Calculated properties

| Compound | Symmetry | System | Method | Remark | Result |
|---|---|---|---|---|---|
| SiMe3(OMe) adsorbed on α-cristobalite SiO2(101) with 2.4 OSiMe3 and 2.4 OH per nm² | - | adsorbed without dissociation, 0.61/nm² | r2SCAN+rVV10 | distant slab atoms move, so it may depend on the cell's size; one of several forms of this termination | surface preparation energy (distortion to the adsorption geometry) 0.33 eV; distortion energy of the adsorbate, E_dist,ads 0.04 eV; interaction energy between the deformed adsorbate and the deformed surface -0.98 eV; non-local dispersion part of the adsorption energy -0.51 eV |
| Mo-site Zn in free-standing 2H-MoS₂ single layer | - | - | rev-vdW-DF2 | - | q at EF = E_VBM + Eg/2 0.00 e |
| a free-standing (001) film of 6 cation layers cut from polar orthorhombic (Pca21) ZrO2 | - | polar axis c, at +1.5% biaxial strain, with 1 × (OH⁻ added on the positive face and H⁺ added on the negative face) per 27 Å² cell | one-shot HSE06 on r2SCAN+rVV10 orbitals and geometries | this method missed its lab check; sensitive to the arrangement of H; the k-mesh can miss a band edge | bulk-referenced ionization potential of the positively polarized surface 7.56 eV; IP (bulk VBM, P⁻ surface) 7.34 eV |
| unimolecular gas-phase decomposition of Rh(CO)(PH₃) to Rh(PH₃) + CO | - | - | ωB97M-V//ωB97X-D3(BJ) | not checked against measurements | BDE at 0 K 1.57 eV |
| copper | Fm3̄m | C-O pair (interstitial C and interstitial O), supercell of 108 sites, d(C–O) = 2.75 Å, 2 host neighbors in common, CN(C–Cu) = 6, CN(O–Cu) = 6 | RPBE on rescaled r2SCAN geometries | not checked against measurements | binding energy of the complex (positive if association is favoured) -0.112 eV |
| low-density a-InGaZnO₄ (ρ = 5.24 g/cm³) | - | In atom (neighbours O at 2.12, 2.18, 2.19, 2.28 and 2.50 Å; H at 1.83 Å; nearest metal Ga at 2.92 Å; 1.83 Å from the defect) at interstitial H (charge -1; as H on metal; nearest metals In at 1.8 Å, Zn at 2.0 Å, Zn at 2.4 Å, Zn at 2.5 Å and In at 3.2 Å) | HSE06 on r2SCAN geometries | such values missed their lab check, which had only other elements; a learned potential made the glass; usually not the lowest form at this charge | indium-115 quadrupolar coupling C_Q -267 MHz; EFG tensor asymmetry 0.41 |
| α-Al₂O₃(0001) (hydroxylated, bridging OH: 15.3 nm⁻²) | - | gain peak (mostly the symmetric C-H stretch of CH3 bonded to Si) in the infrared difference spectrum (after less before, reacting groups only, field normal to the surface, 20 cm-1 line width) of the step O-H* + SiMe3Cl → O-SiMe3* + HCl, computational cell 1.4 nm² in area | r2SCAN+rVV10 | such values missed their lab check in r2SCAN+rVV10; the product may have lower forms | harmonic vibrational wavenumber ν̃ 3011 cm^-1 |
| gaseous InMe2(NSi2H6) | - | name: (disilylamido)dimethylindium | binary-encounter-Bethe (BEB) theory on Hartree-Fock orbitals with an ωB97M-V threshold | not checked against measurements | total electron ionization cross section at 10 eV 0.171 Å²; total electron ionization cross section at 12 eV 0.809 Å²; total electron ionization cross section at 15 eV 2.81 Å²; total electron ionization cross section at 20 eV 7.57 Å²; total electron ionization cross section at 30 eV 14.0 Å²; total electron ionization cross section at 50 eV 19.0 Å² |
| SiH₂CH₃ adsorbed on δ-Ni₂Si(100) (b < a < c setting) with Ni termination | - | - | rev-vdW-DF2 | - | smallest bond length between Si of the adsorbate and Ni of the surface 2.26 angstrom; smallest bond length between H of the adsorbate and Ni of the surface 1.62 angstrom; intramolecular C–H bond length of the adsorbed species 1.10 angstrom; intramolecular C–Si bond length of the adsorbed species 1.88 angstrom; intramolecular Si–H bond length of the adsorbed species 1.67 angstrom |
| elemental silicon | Fd3̄m | interstitial Cu at the 30° Shockley partial, Burgers vector 1/6⟨112⟩, line along ⟨110⟩, glide plane (111), core structure: glide set, with its core atoms paired along the line, one defect per 15.4 Å of line | r²SCAN | this method missed its lab check | defect–dislocation binding energy at EF = EV + 0.14 eV, positive for attraction 0.42 eV; defect–dislocation binding energy at EF = EV + 0.73 eV, positive for attraction 0.45 eV |
| an isolated pair of neutral Be and Pd atoms | - | lowest electronic state found, classical scattering by the repulsive part of the potential, by centre-of-mass energy | scalar-relativistic PBE0 | not checked against measurements | MTCS at 100 eV 2.19 Å²; MTCS at 300 eV 1.22 Å²; MTCS at 1000 eV 0.544 Å²; MTCS at 3000 eV 0.230 Å² |
| the reaction CH3CH(C)NC(CH3)NCH(CH)CH3* → CH3CH(C)NC(CH3)N* + CH3CHCH* on Co(0001) | - | - | harmonic transition-state theory on rev-vdW-DF2 | this method missed its lab check on barriers | log10(kf/s⁻¹) at 200 °C 4.8; log10(kf/s⁻¹) at 300 °C 6.3; log10(kf/s⁻¹) at 400 °C 7.3; 300 °C reverse rate constant per site at unit coverages, log10(k/s⁻¹) 0.9 |
| wurtzite cadmium monosulfide | - | Sb_S center | r2SCAN+rVV10 | this charge state isn't settled | nearest-neighbour distance dNN of Sb (neighbour: Cd), charge +1 2.78 angstrom; off-center displacement of Sb (charge state +1) 0.03 angstrom |
| wurtzite Al₀.₆₇Sc₀.₃₃N with Mg on 12.5% of the cation sites and compensating vacancies on 4.17% of the N sites | - | stress-free, Al₂₆Sc₁₆Mg₆N₄₆ SQS supercell, one configuration, monodomain | r2SCAN+rVV10 | not checked against measurements | e33 2.81 C m⁻²; e31 -0.65 C m⁻²; e15 -0.24 C m⁻²; e31,f piezoelectric coefficient of a substrate-clamped film -2.79 C m⁻² |
| wurtzite GaN | P63mc | Mo on Ga's site, charge +3, no free-carrier scattering, 1e20 defects/cm³ | r2SCAN + T-matrix and Boltzmann transport | this method missed its lab check on dopants that give free carriers; the defect's scattering is probably a little low | average inverse relaxation time for phonon-defect scattering at 1 THz (force-constant change ΔK only) 0.058 ns⁻¹; average inverse relaxation time for phonon-defect scattering at 1.5 THz (force-constant change ΔK only) 0.31 ns⁻¹; average inverse relaxation time for phonon-defect scattering at 2 THz (force-constant change ΔK only) 1.0 ns⁻¹; average inverse relaxation time for phonon-defect scattering at 3 THz (force-constant change ΔK only) 6.3 ns⁻¹; average inverse relaxation time for phonon-defect scattering at 4 THz (force-constant change ΔK only) 34 ns⁻¹; average inverse relaxation time for phonon-defect scattering at 6 THz (force-constant change ΔK only) 87 ns⁻¹ |
| CN adsorbed on Ir(111) | - | slab area 1.03 × 10⁻¹⁴ cm² per cell | optB88-vdW//rev-vdW-DF2 | - | ΔEf per adsorbate at θ = 9.7 nm⁻² (ref. CH₄(g), NH₃(g), H₂(g)) 2.81 eV; ΔEf per adsorbate at θ = 10.7 nm⁻² (ref. CH₄(g), NH₃(g), H₂(g)) 2.87 eV; ΔEf per adsorbate at θ = 11.6 nm⁻² (ref. CH₄(g), NH₃(g), H₂(g)) 2.95 eV; ΔEf per adsorbate at θ = 15.5 nm⁻² (ref. CH₄(g), NH₃(g), H₂(g)) 3.33 eV |
| the aqueous cleavage of the Si-Si bond of SiH(OH)-SiH2 in the ring SiH(OH)(SiH2)4 (a cluster model of amorphous silicon) by HF | - | 3 further explicit waters, etchant at 1 mol/L, associative path | ωB97M-V/C-PCM//B3LYP-D4 | this method missed its lab check; in ωB97M-V/SMD it lies below a neighboring minimum, so is no barrier from that side | ΔG‡ for H transfer via TS3 measured from the separated reactants at 25 °C 58.0 kJ/mol |
| LuPt | Pnma | structure optimized with r2SCAN, axes chosen so that a > c > b | PBEsol + Boltzmann transport with a constant mean free path | not checked against measurements | three-axis-averaged transverse orbital Δρ/ρ(0) at Bℓ = 100 T nm (ℓ the mean free path) 1.9 %; three-axis-averaged transverse orbital Δρ/ρ(0) at Bℓ = 1000 T nm (ℓ the mean free path) 48 %; relative resistivity change from orbital motion in a longitudinal magnetic field, averaged over three axes at Bℓ = 100 T nm 1.1 %; relative resistivity change from orbital motion in a longitudinal magnetic field, averaged over three axes at Bℓ = 1000 T nm 23 % |
| elementary step Rh(C₂H₅)(PF₃)₂* → Rh(C₂H₄)(PF₃)₂* + H* at the Al/Rh-terminated (110) surface of RhAl | - | - | rev-vdW-DF2 | this method missed its lab check | activation energy (Ea) relative to the adsorbed reactant state 0.75 eV |
| gas-phase reaction VMe4 + H2O → VMe3(OH) + CH4 | - | - | CCSD(T)//PBE0-D3(BJ) | not checked against measurements; the barrier from the reactants' complex may be much higher | one-step enthalpic barrier at 298 K, measured from the isolated reactants 23.2 kJ/mol |
| Rh⁺ + I + 2e⁻ channel of gas-phase RhI electron ionization | - | - | r2SCAN-D4//ωB97X-D3(BJ) | not checked against measurements; includes a large, rough spin-orbit shift; an atom's spin-orbit lowering may be too small | minimum energy thermochemically required for the reaction at 0 K 10.39 eV |
| H₂ adsorbed on Mo(110) already carrying 7.1 CO adsorbates per square nanometre | - | slab area 1.12 × 10⁻¹⁴ cm² per cell | r2SCAN+rVV10//rev-vdW-DF2 | the same calculation in rev-vdW-DF2 missed its lab check on clean surfaces; it may split as it lands | ΔΔE_ads vs. clean surface (positive = weaker binding) 0.17 eV |
| initially clean Ge(100)-p(2×2) with buckled dimers after adsorption of 12.5 O atoms per nm² | - | reaction O(g) → O(surface), periodic surface cell, 1.28 nm² in area | HSE06//r2SCAN+rVV10 | r2SCAN+rVV10 missed its lab check on metals; a rebuilt layer, which a real surface needn't reach | mean ΔE_rxn from zero up to this coverage -5.34 eV |
| the gas-phase reaction Si(CF3)Cl3 → SiCl3 + CF3 | - | - | PBE0-D3(BJ) | - | bond dissociation enthalpy at 298 K 326.9 kJ/mol; entropy change of the reaction at 298 K and 1 bar 188 J/(mol K) |